r2SCAN, from the optical spectrum gives Ca5La3Cu8O16 (P4/mmm, tetragonal) an intraband plasma frequency of 3.68 eV.

r2SCAN, from the optical spectrum predicts that NpMn2 (Fd-3m, cubic) has an intraband plasma frequency of 2.87 eV.

r2SCAN, from the optical spectrum predicts that NiCuGa4 (P4/mmm) has an intraband plasma frequency of 8.23 eV.

r2SCAN, from the optical spectrum predicts that Sr2TiTaO6 (I4/m) has an intraband plasma frequency of 3.49 eV.

r2SCAN+rVV10, from the optical spectrum predicts that Ga4GeN5 (I-4, tetragonal) has an intraband plasma frequency of 3.89 eV.

r2SCAN+rVV10, from the optical spectrum predicts that PtTe5 (C2/m) has an intraband plasma frequency of 4.66 eV.

r2SCAN, from the optical spectrum predicts that PtAu2Al6 (I4/mmm, tetragonal) has an intraband plasma frequency of 7.68 eV.

r2SCAN+rVV10, from the optical spectrum gives YZr4N4 (I4/m) an intraband plasma frequency of 4.18 eV.